Calculated properties

According to r2SCAN with HSE06 band edges, Ti-site Al in TiSi2O6 (space group C2/c) has a trap level E_t − E_v (+1/0) of 0.51 eV.
According to r2SCAN+rVV10, Cu2ZnSnTe2Se2 (space group Fmm2) has a Cu root mean square displacement (1D RMSD) at 0 K of 0.053 Å, a Zn root mean square displacement (1D RMSD) at 0 K of 0.050 Å, a Sn root mean square displacement (1D RMSD) at 0 K of 0.040 Å, a Te root mean square displacement (1D RMSD) at 0 K of 0.039 Å and a Se root mean square displacement (1D RMSD) at 0 K of 0.044 Å.
At the r2SCAN with HSE06 band edges level, Y-site vanadium in SrY2Si3O10 (space group P-1) (site 2i at 0.34 0.24 0.69) shows a trap level E_t − E_v (+2/+1) of 1.46 eV, a trap depth E_c − E_t (+2/+1) of 5.35 eV, a trap level E_t − E_v (+1/0) of 2.57 eV, a trap depth E_c − E_t (+1/0) of 4.25 eV, a trap level E_t − E_v (0/-1) of 4.53 eV and a trap depth E_c − E_t (0/-1) of 2.28 eV.
At the r2SCAN level, 193Ir Mössbauer spectroscopy of LaIrPF (space group P4/nmm) shows an iridium quadrupole splitting Δ of -1.60 mm/s, a V_zz(Ir) of -10.4 ×10²¹ V/m² and an EFG asymmetry parameter η at the Ir site of 0.00.
According to r2SCAN, 193Ir Mössbauer spectroscopy of LaZrTaIr2 (space group I-4m2) has an iridium quadrupole splitting Δ of -3.72 mm/s, a V_zz(Ir) of -23.3 ×10²¹ V/m² and an EFG asymmetry parameter η at the Ir site of 0.46.
According to r2SCAN + spin-orbit coupling, InSnVF6 (space group P1) has a magneto-crystalline anisotropy energy density K_MCA of 0.011 MJ/m³ and a magnetic anisotropy ΔE of 0.0096 meV per magnetic atom.
At the HSE06 + spin-orbit coupling level, p-type carriers in Ge3As2Te6 (space group R3m) shows a thermopower at 900 K for a doping level of 1e+21 cm⁻³ of 44 μV/K.
At the r2SCAN level, Mg2Au2Al (space group P4/mbm) shows an Au NQCC (absolute value) of 100 MHz and a maximum gold nuclear quadrupole resonance (NQR) frequency of 50.1 MHz.
At the r2SCAN + spin-orbit coupling level, VFeB (space group Cmcm) shows a Fe orbital moment for magnetization along the c axis of 0.046 μ_B and an orbital moment μ_L of Fe for spins parallel to the a axis of 0.045 μ_B.
At the HSE06 + spin-orbit coupling level, CdP2 (space group Pna21) shows a S_undoped(900 K) of -181 μV/K.
According to r2SCAN + spin-orbit coupling, FeCoPd2 (space group Cm) has a Fe orbital magnetic moment (spin quantization axis along [−0.23 0 1]) of 0.062 μ_B, a Co orbital magnetic moment (spin quantization axis along [−0.23 0 1]) of 0.085 μ_B, a Fe orbital magnetic moment (spin quantization axis along [0.72 0 1]) of 0.048 μ_B and a Co orbital magnetic moment (spin quantization axis along [0.72 0 1]) of 0.087 μ_B.
At the r2SCAN + spin-orbit coupling level, RbSr2Cr2F11 (space group I4/mmm) shows a magneto-crystalline anisotropy energy density K_MCA of -0.031 MJ/m³ and a magnetic anisotropy ΔE of -0.024 meV per magnetic atom.
At the r2SCAN + spin-orbit coupling level, Ti2CoPdCu2Al2 (space group P-4m2) shows an orbital moment μ_L of Ti for spins parallel to the a axis of 0.002 μ_B and a Ti orbital moment for magnetization along the c axis of -0.002 μ_B.
At the r2SCAN level, CaRhAuGa2 (space group P4/nmm) shows a V_zz(Au) of 14.0 ×10²¹ V/m², an EFG asymmetry parameter η at the Au site of 0.00, an Au NQCC (absolute value) of 185 MHz and a maximum gold nuclear quadrupole resonance (NQR) frequency of 92.6 MHz.
According to r2SCAN+rVV10, InPSeS3 (space group P1) has an In root mean square displacement (1D RMSD) at 298 K of 0.117 Å, a P root mean square displacement (1D RMSD) at 298 K of 0.103 Å, a Se root mean square displacement (1D RMSD) at 298 K of 0.124 Å and a S root mean square displacement (1D RMSD) at 298 K of 0.125 Å.
At the r2SCAN level, Ti2CuAu (space group P4mm) shows an Au NQCC (absolute value) of 226 MHz and a maximum gold nuclear quadrupole resonance (NQR) frequency of 113 MHz.
At the r2SCAN shifted to the HSE06 gap level, RbTcO3 (space group P-1) shows a ν_d of 4.5.
At the r2SCAN+rVV10 level, cinnabar-type HgO shows a V_zz(Hg) of -57.8 ×10²¹ V/m², an EFG asymmetry parameter η at the Hg site of 0.16, a Hg NQCC (absolute value) of 541 MHz and a maximum mercury nuclear quadrupole resonance (NQR) frequency of 272 MHz.
According to r2SCAN + spin-orbit coupling, LiGd4AuO8 (space group Cmmm) has a magneto-crystalline anisotropy energy density K_MCA of 0.0006 MJ/m³ and a magnetic anisotropy ΔE of 0.0002 meV per magnetic atom.
According to r2SCAN+U+rVV10, Fr2CoCl5 (space group I4mm) has a V_zz(Fr) of 17.4 ×10²¹ V/m², an EFG asymmetry parameter η at the Fr site of 0.15, a V_zz(Co) of -6.78 ×10²¹ V/m², an EFG asymmetry parameter η at the Co site of 0.21, a Co NQCC (absolute value) of 68.9 MHz and a maximum cobalt nuclear quadrupole resonance (NQR) frequency of 14.7 MHz.
According to r2SCAN, Pt2NiAl (space group I4/mmm) has a Pt 5d orbital occupancy per atom of 9.0, a platinum 5d band centre (filled states only, Fermi level at zero) of -3.95 eV, a Ni 3d orbital occupancy per atom of 8.8, a nickel 3d band centre (filled states only, Fermi level at zero) of -1.91 eV, an Al 3p orbital occupancy per atom of 2.3 and an aluminum 3p band centre (filled states only, Fermi level at zero) of -4.73 eV.
At the r2SCAN + spin-orbit coupling level, AgCrSe2 (space group R3m) shows an Ag orbital moment for magnetization along the c axis of 0.002 μ_B, a Cr orbital moment for magnetization along the c axis of -0.001 μ_B, an orbital moment μ_L of Ag for spins parallel to the a axis of 0.002 μ_B and an orbital moment μ_L of Cr for spins parallel to the a axis of -0.005 μ_B.
According to r2SCAN + spin-orbit coupling, Cr2MnZnN (space group Amm2) has a μ_orb of Cr (spins ∥ b) of -0.014 μ_B, a μ_orb of Mn (spins ∥ b) of 0.006 μ_B, an orbital moment μ_L of Cr for spins parallel to the a axis of -0.015 μ_B and an orbital moment μ_L of Mn for spins parallel to the a axis of 0.012 μ_B.
According to r2SCAN+U, DyCrO4 (space group I4122) has a Dy root mean square displacement (1D RMSD) at 298 K of 0.068 Å, a Cr root mean square displacement (1D RMSD) at 298 K of 0.066 Å and an O root mean square displacement (1D RMSD) at 298 K of 0.095 Å.